Simulation summary

Task: estimate the MS2 result for Rh3NiAl4 (P4/mmm, no. 123).
Answer: near-Fermi-level density of states (DOS, window half-width ≈ 0.2 eV) 0.333 states/eV per atom

Task: estimate the DFT (r2SCAN) result for CaMgZn2Al2 (P-3m1, no. 164).
Answer: near-Fermi-level density of states (DOS, window half-width ≈ 0.2 eV) 0.336 states/eV per atom

Task: estimate the DFT-PBEsol result for Fe3Cu4 (R3, no. 146) (+4.5% biaxial strain in the (10-10) plane, other dimensions held).
Answer: near-Fermi-level density of states (DOS, window half-width ≈ 0.2 eV) 0.919 states/eV per atom, spin polarization around the Fermi energy -60.51 %, maximum local spin moment 2.557 Bohr magnetons and average in-plane stress (tensile positive) 13.85 GPa

Task: estimate the r2SCAN+D3(BJ) result for Al2Cu (P-3m1).
Answer: near-Fermi-level density of states (DOS, window half-width ≈ 0.2 eV) 0.295 states/eV per atom

Task: estimate the DFT (LDA) result for Ru3CoNi4 (P4/mmm, no. 123).
Answer: near-Fermi-level density of states (DOS, window half-width ≈ 0.2 eV) 1.521 states/eV per atom, spin polarization around the Fermi energy -22.33 % and maximum local spin moment 1.662 Bohr magnetons

Q: What does DFT-PBEsol give for TiFe2Ga (Fm-3m) (-1.5% biaxial strain in the (001) plane) (remark: doubtful: the cells may differ in a second way, such as a distortion that only some of them made, so their differences needn't come from the stated change)?
A: The near-Fermi-level density of states (DOS, window half-width ≈ 0.2 eV) is 0.859 states/eV per atom.

Q: What does HISS give for Nb2Se3 (P2_1/m, no. 11) (+1.5% shear strain between [001] and [010])?
A: The near-Fermi-level density of states (DOS, window half-width ≈ 0.2 eV) is 0.236 states/eV per atom, the strain energy is 0.790 meV/atom and the tangential stress is 0.821 GPa.

Q: What does v2-sregTM give for Cu2CoAl3 (P4/mmm)?
A: The near-Fermi-level density of states (DOS, window half-width ≈ 0.2 eV) is 0.189 states/eV per atom, the spin polarization around the Fermi energy is 18.74 % and the maximum local spin moment is 0.775 Bohr magnetons.

Task: estimate the MGGAC result for Mg2Y3Sn (P-3m1).
Answer: near-Fermi-level density of states (DOS, window half-width ≈ 0.2 eV) 0.480 states/eV per atom

Q: What does rSCAN give for NbPt (R-3m, no. 166)?
A: The near-Fermi-level density of states (DOS, window half-width ≈ 0.2 eV) is 0.745 states/eV per atom.

Q: What does DFT (LDA) give for Ta3W2Mo3 (Immm, no. 71) (+2.4% uniaxial strain along [010])?
A: The near-Fermi-level density of states (DOS, window half-width ≈ 0.2 eV) is 0.475 states/eV per atom.

Task: estimate the vdW-DF-cx result for α′-Ag3In (Pm-3m, no. 221) (+2.4% uniaxial strain along [110]).
Answer: near-Fermi-level density of states (DOS, window half-width ≈ 0.2 eV) 0.295 states/eV per atom, average band velocity magnitude at EF 12.09 10⁵ m/s, strain energy 1.814 meV/atom and uniaxial stress (+ tensile, − compressive) 1.403 GPa

Task: estimate the BLYP result for SrIrO3 (Imma, no. 74).
Answer: near-Fermi-level density of states (DOS, window half-width ≈ 0.2 eV) 0.752 states/eV per atom

Q: What does HSE12s give for Co5PtPdNi3 (Amm2)?
A: The near-Fermi-level density of states (DOS, window half-width ≈ 0.2 eV) is 0.397 states/eV per atom, the spin polarization around the Fermi energy is -55.33 % and the maximum local spin moment is 2.433 Bohr magnetons.

Q: What does DFT-PBEsol give for SrPd2AsP3 (Imm2, no. 44) (+1.6% biaxial strain in the (010) plane, other dimensions held)?
A: The near-Fermi-level density of states (DOS, window half-width ≈ 0.2 eV) is 0.223 states/eV per atom, the strain energy is 6.849 meV/atom and the average in-plane stress (tensile positive) is 3.280 GPa.

Task: estimate the DFT-PBEsol result for K2ZrTaO6 (Fm-3m, no. 225) (+2.25% biaxial strain in the (001) plane, other dimensions held).
Answer: near-Fermi-level density of states (DOS, window half-width ≈ 0.2 eV) 0.542 states/eV per atom, strain energy 16.42 meV/atom and average in-plane stress (tensile positive) 8.470 GPa

Q: What does rMS-RPBEl give for TiPtGe (P4/nmm, no. 129) (+2.25% biaxial strain in the (001) plane)?
A: The near-Fermi-level density of states (DOS, window half-width ≈ 0.2 eV) is 0.357 states/eV per atom, the strain energy is 8.324 meV/atom and the average in-plane stress (tensile positive) is 4.575 GPa.

Q: What does TPSS give for Pt3CuGe6 (R-3m, no. 166) (+2% uniaxial strain along [0001])?
A: The near-Fermi-level density of states (DOS, window half-width ≈ 0.2 eV) is 0.350 states/eV per atom.

Task: estimate the LAK result for Au3Ni4 (C2/m, no. 12).
Answer: near-Fermi-level density of states (DOS, window half-width ≈ 0.2 eV) 0.785 states/eV per atom, spin polarization around the Fermi energy -66.95 % and maximum local spin moment 0.861 Bohr magnetons

Q: What does HSE03 give for WPd3Cu2 (P4/mmm, no. 123) (+2% biaxial strain in the (001) plane, other dimensions held)?
A: The near-Fermi-level density of states (DOS, window half-width ≈ 0.2 eV) is 0.442 states/eV per atom.

Q: What does DFT (r2SCAN) give for SrIr2Si2 (I4/mmm) (+3% uniaxial strain along [100])?
A: The near-Fermi-level density of states (DOS, window half-width ≈ 0.2 eV) is 0.245 states/eV per atom, the strain energy is 11.88 meV/atom and the uniaxial stress (+ tensile, − compressive) is 7.048 GPa.

Q: What does DFT-PBEsol give for Fe2PtAl3 (P4/mmm) (+1% uniaxial strain along [100])?
A: The near-Fermi-level density of states (DOS, window half-width ≈ 0.2 eV) is 0.721 states/eV per atom, the spin polarization around the Fermi energy is -43.28 %, the maximum local spin moment is 0.291 Bohr magnetons, the strain energy is 0.384 meV/atom and the uniaxial stress (+ tensile, − compressive) is 1.036 GPa.

Task: estimate the PBEsol+SOC result for Dy2CuGa (P4/mmm, no. 123) (-2.25% uniaxial strain along [001]) (remark: not the ground state).
Answer: near-Fermi-level density of states (DOS, window half-width ≈ 0.2 eV) 3.977 states/eV per atom, maximum local spin moment 4.506 Bohr magnetons and magnitude of the largest atomic orbital magnetic moment 3.237 Bohr magnetons

Q: What does DFT-PBEsol give for Ti3Cr2 (R-3m) (on the lattice of Ti3Mo2)?
A: The near-Fermi-level density of states (DOS, window half-width ≈ 0.2 eV) is 1.014 states/eV per atom.

Q: What does optB88-vdW give for Nb5W4Mo (P4/mmm)?
A: The near-Fermi-level density of states (DOS, window half-width ≈ 0.2 eV) is 0.638 states/eV per atom.

Task: estimate the PBEsol+D3(BJ) result for Mg4Bi2N (I4/mmm, no. 139).
Answer: near-Fermi-level density of states (DOS, window half-width ≈ 0.2 eV) 0.368 states/eV per atom

Task: estimate the DFT (r2SCAN) result for Cu2Se3 (Cmcm).
Answer: near-Fermi-level density of states (DOS, window half-width ≈ 0.2 eV) 0.490 states/eV per atom

Q: What does PBEsol+SOC give for Zr2FeIn (P4/mmm)?
A: The near-Fermi-level density of states (DOS, window half-width ≈ 0.2 eV) is 0.774 states/eV per atom, the maximum local spin moment is 1.088 Bohr magnetons and the magnitude of the largest atomic orbital magnetic moment is 0.026 Bohr magnetons.

Task: estimate the DFT (LDA) result for Co2IrAl4 (R-3m, no. 166).
Answer: near-Fermi-level density of states (DOS, window half-width ≈ 0.2 eV) 0.572 states/eV per atom

Q: What does DFT-PBEsol give for Co4LiGaGe2 (P4/mmm, no. 123)?
A: The near-Fermi-level density of states (DOS, window half-width ≈ 0.2 eV) is 0.633 states/eV per atom.

Q: What does BLYP give for Nb4InGaC2 (P-6m2, no. 187) (-2.4% biaxial strain in the (0001) plane)?
A: The near-Fermi-level density of states (DOS, window half-width ≈ 0.2 eV) is 0.451 states/eV per atom.

Task: estimate the AM05 result for Ag3Co3Al (R3m, no. 160) (spins ferromagnetic).
Answer: near-Fermi-level density of states (DOS, window half-width ≈ 0.2 eV) 1.052 states/eV per atom, spin polarization around the Fermi energy -55.70 % and maximum local spin moment 1.713 Bohr magnetons